Calculated properties

hexagonal AsBaCu in P-6m2 by PBEsol -> DOS within ~0.4 eV of EF 0.390 states/eV per atom, polycrystalline shear modulus in the Voigt-Reuss-Hill approximation 37.40 GPa, Hill Young's modulus EH 92.75 GPa, elastic stiffness constant C11 123.8 GPa, elastic stiffness constant C12 39.78 GPa, elastic stiffness constant C13 28.17 GPa
monoclinic ordered In0.5Ga0.5S in P21/m, (100) facet, 12.7 Å slab by PBEsol -> surface energy 0.1 J m⁻²
tetragonal Al4CuNi5 in P4/mmm, (110) facet, 8.1 Å slab by r2SCAN -> surface energy 1.8 J m⁻²
tetragonal CoNiPt2 in P4/mmm by PBEsol -> volume per atom 13 Å^3/atom